First-principles data

Q: What does ωB97X-D3(BJ) give for an intermediate of the gas-phase ligand exchange BBr3 + Al(N(CH3)2)3 → BBr2N(CH3)2 + Al(N(CH3)2)2Br (singlet, with both the old and the new bonds)?
A: The scissile B–Br bond distance is 2.20 Å, the Mayer bond order of the B–Br bond broken in the reaction is 0.71, the scissile Al–N bond distance is 2.00 Å, the Mayer bond order of the Al–N bond broken in the reaction is 0.59, the B-N bond distance (bond that forms during the reaction) is 1.55 Å and the B–N Mayer BO (bond made in the reaction) is 0.97.